First-principles data

4H-SiC, vacancy–H complex (V$_\text{C}$–H$_\text{i}$), global-minimum configuration found for each charge state; DD-r²SCAN (remark: not checked against measurements); charge-state +3 relaxation volume, Fermi level pinned to the valence band edge 3.3 Å^3; relaxation volume for q = +3, E$_{F}$ at the CBM 4.7 Å^3; linear strain dependence of the formation energy under in-plane biaxial tension on (001), defect charge +3, Fermi level pinned at the valence band edge -166 meV/%; dE_f/dε for uniaxial stress ∥ [100] (ε > 0 in tension, q = +3, E$_{F}$ = E$_{VBM}$, min. over orientations) -78 meV/%; maximum strain derivative of the defect formation energy over orientations, uniaxial tension along [100], charge state +3, Fermi level at the VBM -61 meV/%
diamond cubic Si (space group Fd-3m), As on Si's site next to interstitial F, in its lowest form at each charge; r²SCAN; defect relaxation volume for q = 0 10.0 Å^3; rate of change of formation energy with (001) in-plane biaxial tensile strain at charge 0 -76 meV/%; minimum ∂E$_{form}$/∂ε over orientations, uniaxial tension along [110] with lateral relaxation, charge state 0 -38 meV/%; strain derivative of the defect formation energy for uniaxial stress along [110] (tensile strain positive), charge state 0, maximum over defect orientations -34 meV/%
HfO$_{2}$ (space group Pca2$_{1}$), F–Ti complex (FO–TiHf), global-minimum configuration found for each charge state; DD-r²SCAN (remark: not checked against measurements); defect relaxation volume for q = 0 -1.3 Å^3
wurtzite AlN (space group P63mc), Ge on Al's site next to Si on Al's site, in its lowest form at each charge; DD-r²SCAN (remark: the pair may not be bound; not checked against measurements); charge-state +2 relaxation volume, Fermi level pinned to the valence band edge -2.4 Å^3; relaxation volume for q = +2, E$_{F}$ at the CBM 11.7 Å^3; linear strain dependence of the formation energy under in-plane biaxial tension on (001), defect charge +2, Fermi level pinned at the valence band edge 271 meV/%; dE_f/dε for uniaxial stress ∥ [100] (ε > 0 in tension, q = +2, E$_{F}$ = E$_{VBM}$, min. over orientations) 96 meV/%; maximum strain derivative of the defect formation energy over orientations, uniaxial tension along [100], charge state +2, Fermi level at the VBM 97 meV/%